{"formula": "Cu2AlGaSe2Te2", "sg": "C2", "xc": "r2SCAN", "volume [Å³/atom]": 24}
{"formula": "Zr2S4Br3Cl", "sg": "P1", "xc": "LDA", "volume [Å³/atom]": 24}
{"formula": "V2Co3", "sg": "I4/mmm", "xc": "r2SCAN", "volume [Å³/atom]": 11}
{"formula": "GeSiCSn", "sg": "P3m1", "case": "under 10 GPa", "xc": "MS-B86bl", "volume [Å³/atom]": 17}